First-principles data

Crystal; System; Functional; Remark; Result
gaseous SiH2(OMe)⁺; singlet, cation of: dihydrido(methoxo)silicon; ωB97X-D3(BJ); -; "zero-point energy correction 1.615 eV; lowest harmonic vibrational frequency 119 cm⁻¹; highest ν_harm 3220 cm⁻¹"
amorphous ternary oxide containing gallium and zinc in a mole ratio of 1 to 5; "O atom (bonded to 2 Ga and 1 Zn; 3.29 Å from the defect) at interstitial H (charge -1; as H on metal; nearest metals Zn at 1.7 Å, Zn at 2.0 Å, Zn at 2.2 Å, Zn at 3.0 Å and Ga at 3.2 Å)"; LAK on r2SCAN geometries; "such values missed their lab check; a learned potential made the glass; usually not the lowest form at this charge"; ¹⁷O QCC (C_Q) 4.76 MHz
ferroelectric orthorhombic HfO₂; Ta_{Hf}, net spin 2 μB at charge -1 and 1 μB at charge -2; DD-r2SCAN; one charge is never the lowest (negative U); "(−1/−2) level relative to the valence band maximum 5.97 eV; (−1/−2) level's depth below the conduction band minimum 0.90 eV"
reaction RuO(MeCp)* → Ru(MeCp)* + O* on Ru(0001); -; harmonic transition-state theory on RPBE//rev-vdW-DF2; -; "log₁₀ of the forward rate constant kf (s⁻¹) at 200 °C 10.9; log₁₀ of the forward rate constant kf (s⁻¹) at 300 °C 11.3; log₁₀ of the forward rate constant kf (s⁻¹) at 400 °C 11.5; 300 °C reverse rate constant per site at unit coverages, log10(k/s⁻¹) 5.5"
GaAs(110) (clean surface); "surface Ga atom (bonded to 3 As, and to Cl of the adsorbate; 0.2 Å below the adsorbate-free surface's top heavy atom) beside reacted SiH2Cl2 (split into ClH2Si (on As) and Cl (on Ga)), coverage 0.74 per nm²"; HSE06 ΔSCF on r2SCAN+rVV10 geometries; "its lab check passed, but had no case like this; other products may be lower"; ΔEB(Ga 2p3/2) relative to the substrate line 0.17 eV
polar orthorhombic (Pca21) Hf0.5Zr0.5O2 with Ca on 3.12% of the cation sites and compensating vacancies on 1.56% of the O sites; (111) film at +2% biaxial strain, one quasi-random Zr16Hf15CaO63 cell, single domain, axis 1 the long one and 3 along the polarization as counted from fluorite; LDA; not checked against measurements; piezoelectric strain coefficient d33,f of a clamped thin film, normal to the film plane 2.68 pm/V
an O vacancy holding two H in amorphous In-Ga-Zn oxide (In:Ga:Zn = 1:1:2); -; HISS; "a learned potential made the glass; not checked against measurements"; "site-to-site standard deviation of the H incorporation energy into the vacancy from H₂ gas, per H, q = 0 (empty) and q = 0 (filled), EF at the CBM 0.25 eV; site-to-site standard deviation of the H incorporation energy into the vacancy from H₂ gas, per H, q = +2 (empty) and q = 0 (filled), EF at the CBM 0.30 eV"
an extra Ni atom in hydrogenated amorphous silicon nitride (SiN:H) with 20% H; charge +1, Fermi level at mid-gap, mean over cells' lowest sites; DD-PBE0 on r2SCAN geometries; "not checked against measurements; the glass is a bond-switching model"; dissolution energy with respect to a free Ni atom -2.60 eV
*SiF₃ → *SiF₂ + *F over Ir(111); -; harmonic transition-state theory on rev-vdW-DF2; this method missed its lab check on barriers; "log₁₀ of the forward rate constant kf (s⁻¹) at 200 °C -3.1; log₁₀ of the forward rate constant kf (s⁻¹) at 300 °C -0.3; log₁₀ of the forward rate constant kf (s⁻¹) at 400 °C 1.7; 300 °C reverse rate constant per site at unit coverages, log10(k/s⁻¹) 9.3"
β-Si₃N₄(0001) termination carrying 6.0 NH₂ + 6.0 NH per nm²; "Hf atom (in C6H23HfN6Ti; bonded to 3 N, and to 4 N of the surface) of the adsorbed product of the step Hf-N-H* + Ti(NMe2)4 → Hf-N-Ti(NMe2)3* + HNMe2 (earlier: HfCl4 binds at N-H and loses Cl as HCl, then NH3 replaces the grafted group's Cl with NH2, releasing HCl (three times)), coverage 0.67 per nm²"; r2SCAN+rVV10; the product may have lower forms; "shortest Hf-N bond distance 2.02 Å; largest bonded Hf–N distance 2.18 Å; shortest Hf–N bond length to the surface 2.19 Å; distance from Hf to the farthest surface N atom bonded to it 2.64 Å; height h above the top non-H atom of the adsorbate-free slab 0.7 Å"
gas-phase abstraction MoHCp(CO)3 + OH → MoCp(CO)3 + H2O; -; ωB97X-D3(BJ); -; "ΔS_rxn at 298 K and 1 bar 20.4 J/(mol K); ZPE contribution to the enthalpy of reaction 11.7 kJ mol⁻¹"
amorphous SiO2 with 4.1 OH per nm²; "band of the rock of CH3 bonded to Si (the 2nd highest in wavenumber of 3 such; one mode per cell) at the reacting site after the step O-H* + SiMe3Cl → O-SiMe2Cl* + CH4, 1.5 nm² cell"; GGA-PBEsol; "such values missed their lab check in r2SCAN+rVV10; one small patch, and a learned potential made the glass; the product may have lower forms"; harmonic frequency 719 cm⁻¹
gas-phase dissociation Si(iBu)Cl3⁻ → SiCl3⁻ + iBu; -; ωB97M-V//ωB97X-D3(BJ); not checked against measurements; energy of dissociation at 0 K 1.22 eV
solid Ta(C5Me5)(CH2tBu)2(NtBu) (CH2tBu has SMILES CC(C)(C)[CH2-]); molecular crystal, space group P21/c, 4 formula units per primitive cell; rev-vdW-DF2; "this method missed its lab check on differences between like compounds; this functional's sublimation energies depend on the pseudopotentials"; "static sublimation energy without vibrational contributions 139.3 kJ mol⁻¹; heat of sublimation at 298 K (approximated as static energy − 2RT) 134.4 kJ mol⁻¹; E_coh (relative to isolated molecules at the in-crystal geometry) 142.6 kJ mol⁻¹; molecular relaxation energy (gas-phase minimum minus isolated molecule at its crystal geometry) -3.3 kJ mol⁻¹"
unsupported w-AlN(112̄0) film (P6_3mc, 10 cation layers); in-plane lattice relaxed, with areas as cut, bare; PBEsol on r2SCAN+rVV10 geometries; not checked against measurements; "E_surf (mean of both faces) 2.4 J/m^2; total energy with respect to the bulk wurtzite structure (space group P63mc) 406.0 meV per cation; magnitude of the vacuum-level step across the film 0.00 eV"
the aqueous equilibrium [LaF(H2O)8]²⁺ + F⁻ ⇌ [LaF2(H2O)6]⁺ + 2 H2O; -; ωB97M-V/C-PCM//B3LYP-D4 with no outer waters; the same calculation in ωB97M-V/SMD missed its lab check; log K for binding at 25 °C 17.6